DFT results

We ran optB88-vdW on TlAuSe (P4/nmm) (remark: doubtful: it relaxed to a cell whose proportions differ from the given one's by over 8%) and found that its Hill-averaged shear modulus G$_{H}$ is 4.91 GPa, its E$_{VRH}$ is 14.12 GPa, its second-order elastic constant C$_{11}$ is 50.44 GPa, its second-order elastic constant C$_{12}$ is 26.87 GPa, its second-order elastic constant C$_{13}$ is 35.67 GPa and its second-order elastic constant C$_{33}$ is 49.38 GPa.
We ran PET-OMat-S (machine-learned potential) on ordered NiMoSi$_{1.5}$Ge$_{0.5}$ (P4mm) and found that its Hill-averaged shear modulus G$_{H}$ is 35.74 GPa, its E$_{VRH}$ is 100.1 GPa, its second-order elastic constant C$_{11}$ is 197.0 GPa, its second-order elastic constant C$_{12}$ is 158.7 GPa, its second-order elastic constant C$_{13}$ is 138.1 GPa and its second-order elastic constant C$_{33}$ is 254.9 GPa.
We ran LDA on rock-salt lead telluride and found that its Hill-averaged shear modulus G$_{H}$ is 29.86 GPa, its E$_{VRH}$ is 74.48 GPa, its energy relative to the NiAs-type phase is -46.52 meV per atom, its ν$_{H}$ is 0.247, its speed of sound (longitudinal, polycrystalline) is 3.211 km/s and its aggregate shear-wave velocity V$_{S}$ is 1.861 km/s. Experiment gives it a shear modulus of 21.1 GPa (300 K, from measured sound speeds, ultrasonic pulse-echo), a Young's modulus of 56.9 GPa, a Poisson's ratio of 0.26, a longitudinal speed of sound of 2900 m/s (NaCl type) and a transverse speed of sound of 1610 m/s, or 1.61 km/s (rock-salt, ultrasonic).
When WPt$_{5}$ (P4/mmm) is calculated with MACE-MPA-0 (machine-learned potential), the Hill-averaged shear modulus G$_{H}$ is 71.84 GPa, the E$_{VRH}$ is 197.4 GPa, the second-order elastic constant C$_{11}$ is 384.2 GPa, the second-order elastic constant C$_{12}$ is 189.4 GPa, the second-order elastic constant C$_{13}$ is 215.8 GPa and the second-order elastic constant C$_{33}$ is 338.4 GPa.
When V$_{3}$Ru$_{2}$ (C2/m) is calculated with MACE-MPA-0 (machine-learned potential), the Hill-averaged shear modulus G$_{H}$ is 94.81 GPa, the E$_{VRH}$ is 251.8 GPa, the highest Γ-point phonon frequency of the simulation cell is 272.2 cm⁻¹, the ν$_{H}$ is 0.328, the speed of sound (longitudinal, polycrystalline) is 6.510 km/s and the aggregate shear-wave velocity V$_{S}$ is 3.295 km/s.
When Sn$_{2}$BAs (Cmcm) is calculated with PET-OMAD-S (machine-learned potential), the Hill-averaged shear modulus G$_{H}$ is 15.35 GPa, the E$_{VRH}$ is 42.68 GPa, the ν$_{H}$ is 0.390, the speed of sound (longitudinal, polycrystalline) is 3.546 km/s, the aggregate shear-wave velocity V$_{S}$ is 1.504 km/s and the Debye temperature from elastic wave velocities is 187.2 K.
When ordered KLiSe$_{0.5}$Te$_{0.5}$ (P4mm) is calculated with SevenNet-0 (machine-learned potential), the Hill-averaged shear modulus G$_{H}$ is 10.64 GPa, the E$_{VRH}$ is 26.82 GPa, the second-order elastic constant C$_{11}$ is 37.51 GPa, the second-order elastic constant C$_{12}$ is 8.04 GPa, the second-order elastic constant C$_{13}$ is 13.21 GPa and the second-order elastic constant C$_{33}$ is 25.06 GPa.
We ran PET-MAD-S 1.6 (machine-learned potential) on FrCs$_{2}$Ag$_{3}$Sb$_{2}$ (R-3m) and found that its Hill-averaged shear modulus G$_{H}$ is 6.07 GPa, its E$_{VRH}$ is 16.25 GPa, its second-order elastic constant C$_{11}$ is 26.52 GPa, its second-order elastic constant C$_{12}$ is 12.15 GPa, its second-order elastic constant C$_{13}$ is 10.94 GPa and its second-order elastic constant C$_{33}$ is 30.95 GPa.